Calculated properties

[DFT-PBEsol] SnSi6Ge7 [C2, monoclinic]: a-axis length = 12.55 Å, lattice parameter b = 5.617 Å, unit-cell edge length c = 8.879 Å, mass per unit volume = 4.266 g/cm³, mean nearest-neighbour distance = 2.413 Å, lattice parameter β (conventional cell) = 98.16 °
[DFT-PBEsol] Li4CoCuIn2 [R3m, rhombohedral], +0.75% isotropic strain within the (11-20) plane: a-axis length = 4.365 Å, unit-cell edge length c = 21.66 Å, mass per unit volume = 5.326 g/cm³, mean nearest-neighbour distance = 2.638 Å, distance from indium to the closest atom in its first coordination shell = 2.615 Å, longest In–neighbour distance in the first coordination sphere = 3.155 Å
[DFT-PBE] α-nickel monosulfide [P6_3/mmc, hexagonal], P-3m1 starting geometry: a-axis length = 3.451 Å, unit-cell edge length c = 5.190 Å, mass per unit volume = 5.631 g/cm³, mean nearest-neighbour distance = 2.378 Å, d_min(Ni–any atom) = 2.378 Å; vs observed: a = 3.42, c = 5.3 Å (β, B8), density = 5.5 g/cm³ (NiAs type)
[DFT-PBE] Mg6S3Te2Se [P31m, trigonal], -0.5% isotropic strain within the (0001) plane: a-axis length = 7.349 Å, unit-cell edge length c = 6.926 Å, mass per unit volume = 2.954 g/cm³, mean nearest-neighbour distance = 2.534 Å, distance from tellurium to the closest atom in its first coordination shell = 2.738 Å, longest Te–neighbour distance in the first coordination sphere = 2.818 Å